Simulation summary

formula  symmetry  system  method  remark  result
PtAu7  Fm-3m  -  DFT (LDA)  -  density of electronic states g(E) within roughly 0.2 eV on either side of the Fermi level 0.323 states/eV per atom
Rh2BaGe2  I4/mmm  -  DFT-r2SCAN  -  density of electronic states g(E) within roughly 0.2 eV on either side of the Fermi level 0.250 states/eV per atom
rhombohedral MoB2  -  P = 10 GPa  DFT-r2SCAN  -  density of electronic states g(E) within roughly 0.2 eV on either side of the Fermi level 0.289 states/eV per atom
InAuTe4  C2/m  biaxial ε∥ = -1.5%, (001) plane  DFT (LDA)  -  density of electronic states g(E) within roughly 0.2 eV on either side of the Fermi level 0.499 states/eV per atom
CoCrTa2  Fm-3m  -  LAK  -  density of electronic states g(E) within roughly 0.2 eV on either side of the Fermi level 0.556 states/eV per atom; average Fermi velocity 3.041 10⁵ m/s; near-EF spin polarization 65.79 %; largest local spin magnetic moment μ_spin 1.625 Bohr magnetons
MoWAl  I4mm  -  r2SCAN+SOC  -  density of electronic states g(E) within roughly 0.2 eV on either side of the Fermi level 0.742 states/eV per atom; average Fermi velocity 3.605 10⁵ m/s
ZnTi2N  P63/mmc  +2% (0001) biaxial strain, out-of-plane dimension fixed  DFT-HSE06  -  density of electronic states g(E) within roughly 0.2 eV on either side of the Fermi level 0.328 states/eV per atom; E_strain 13.44 meV/atom; average in-plane stress (σxx + σyy)/2 (tensile > 0) 7.913 GPa
CrB2  R-3m  -  DFT-PBEsol  -  density of electronic states g(E) within roughly 0.2 eV on either side of the Fermi level 0.405 states/eV per atom
Zn2AuCaSi  I4mm  -3.6% uniaxial deformation along [100]  DFT (LDA)  -  density of electronic states g(E) within roughly 0.2 eV on either side of the Fermi level 0.335 states/eV per atom; E_strain 7.352 meV/atom; longitudinal stress in uniaxial tension (+) or compression (−) -3.180 GPa
rock-salt TiC  -  +1.5% uniaxial deformation along [001]  DFT (LDA)  -  density of electronic states g(E) within roughly 0.2 eV on either side of the Fermi level 0.146 states/eV per atom; E_strain 3.464 meV/atom; longitudinal stress in uniaxial tension (+) or compression (−) 7.533 GPa
RuO2  P42/mnm  shear strain of +1.8% between the [110] and [001] directions  MVS  -  density of electronic states g(E) within roughly 0.2 eV on either side of the Fermi level 0.552 states/eV per atom
W3MoAl2C2  P3m1  on the lattice of Nb3MoAl2C2  DFT-r2SCAN  -  density of electronic states g(E) within roughly 0.2 eV on either side of the Fermi level 0.616 states/eV per atom
Ni4CoMn  Pmm2  P = 20 GPa  PBEsol+SOC  -  density of electronic states g(E) within roughly 0.2 eV on either side of the Fermi level 1.487 states/eV per atom; largest local spin magnetic moment μ_spin 2.320 Bohr magnetons; maximum absolute m_orb over all atomic sites 0.071 Bohr magnetons
Ti3B2  P4/mbm  keeping the V3B2 lattice  DFT-PBEsol  -  density of electronic states g(E) within roughly 0.2 eV on either side of the Fermi level 0.919 states/eV per atom
Pb5C4Ge  I-4m2  -  DFT-r2SCAN  -  density of electronic states g(E) within roughly 0.2 eV on either side of the Fermi level 0.133 states/eV per atom
Hf2S  P63/mmc  +2.4% biaxial strain in the (10-10) plane  rSCAN  doubtful  density of electronic states g(E) within roughly 0.2 eV on either side of the Fermi level 0.495 states/eV per atom
WGe2  I4/mmm  +1% uniaxial deformation along [110]  DFT-PBEsol  -  density of electronic states g(E) within roughly 0.2 eV on either side of the Fermi level 0.281 states/eV per atom; average Fermi velocity 4.498 10⁵ m/s; E_strain 1.779 meV/atom; longitudinal stress in uniaxial tension (+) or compression (−) 3.838 GPa
InBNP  Pmc21  -  DFT-r2SCAN  -  density of electronic states g(E) within roughly 0.2 eV on either side of the Fermi level 0.064 states/eV per atom
AuSe2  P63/mmc  -  rev-vdW-DF2  -  density of electronic states g(E) within roughly 0.2 eV on either side of the Fermi level 0.581 states/eV per atom
ε1-Cu3Ge  -  biaxial ε∥ = -1.5%, (001) plane  PBEsol+D3(BJ)  -  density of electronic states g(E) within roughly 0.2 eV on either side of the Fermi level 0.273 states/eV per atom
AlGa4N4As  I-4m2  -  DFT-PBEsol  -  density of electronic states g(E) within roughly 0.2 eV on either side of the Fermi level 0.093 states/eV per atom
C11b PdTi2  -  -1.5% uniaxial deformation along [100]  MS1  -  density of electronic states g(E) within roughly 0.2 eV on either side of the Fermi level 0.600 states/eV per atom; average Fermi velocity 4.410 10⁵ m/s; E_strain 1.625 meV/atom; longitudinal stress in uniaxial tension (+) or compression (−) -2.325 GPa
FeMn3Hf2  R-3m  +2% uniaxial deformation along [0001]  HSEsol  -  density of electronic states g(E) within roughly 0.2 eV on either side of the Fermi level 0.287 states/eV per atom; near-EF spin polarization 55.18 %; largest local spin magnetic moment μ_spin 3.761 Bohr magnetons
Zn4YAg  P6/mmm  -  AM05  -  density of electronic states g(E) within roughly 0.2 eV on either side of the Fermi level 0.438 states/eV per atom